First-principles data

| formula | symmetry | system | theory | remark | result |
|---|---|---|---|---|---|
| GaMg2N4Sb | No. 31 | Na_Mg center, on 1 of 8 sublattice sites | PBEsol+SOC | - | net spin moment of the cell 1 μB; largest spin moment on one atom 0.221 μB; largest orbital moment on one atom, in size 0.001 μB |
| Br3InTl | No. 146 | Pb_In center (site 2 of 2), on 1 of 6 sublattice sites | DFT-r2SCAN | doubtful: the moment doesn't fit the electron count, so bands are partly filled on this k-mesh | net spin moment of the cell 0.556 μB; largest spin moment on one atom 0.144 μB |